* Cr$_5$Te$_8$ (space group P$\bar{3}$m1, No. 164), +2% biaxial strain in the (0001) plane, other dimensions held: DFT (PBE) mean NN distance 2.757 Å, minimum distance from Cr to its nearest neighbors 2.735 Å, maximum distance from Cr to its first-shell neighbors 3.087 Å
* Al$_2$GaLaSb$_4$ (space group Cm, No. 8), on the lattice of InGaAl2Sb4: r2SCAN meta-GGA mean NN distance 2.648 Å, mean La-site bond distance (CN = 4) 3.018 Å
* Lu2AsBi (space group R-3m), on the lattice of Lu2PBi: DFT (PBEsol) mean NN distance 2.840 Å, mean As-site bond distance (CN = 6) 2.785 Å
* Al$_6$Cu$_2$Ru (space group I4/mmm, No. 139), +3% biaxial strain in the (001) plane, other dimensions held: DFT (PBEsol) mean NN distance 2.534 Å, minimum distance from Ru to its nearest neighbors 2.543 Å, maximum distance from Ru to its first-shell neighbors 2.543 Å
* alpha-tin monoxide, +1.6% biaxial strain in the (100) plane, other dimensions held: PBE+D3(BJ) mean NN distance 2.248 Å, minimum distance from O to its nearest neighbors 2.248 Å, maximum distance from O to its first-shell neighbors 2.259 Å
* indium vanadate (space group Cmmm, No. 65), on the lattice of FeVO4: DFT (PBE) mean NN distance 1.817 Å, mean In-site bond distance (CN = 6) 2.001 Å
* silver oxide (space group P$\bar{3}$m1, No. 164), on the lattice of Ti2O: DFT (PBE) mean NN distance 2.224 Å, mean Ag-site bond distance (CN = 3) 2.224 Å
* CuInO$_8$W$_2$ (space group P2, No. 3), on the lattice of CuGaW2O8: DFT (PBEsol) mean NN distance 1.879 Å, mean In-site bond distance (CN = 6) 2.089 Å